PET-OMat-S (machine-learned potential) run on TaNbN₂ [Imm2] finished: V/N = 11 A^3/atom
PBEsol+D3(BJ)+SOC run on cubic Laves phase LaAl2 [Fd-3m] finished: DOS within ~0.2 eV of EF = 0.625 states/eV per atom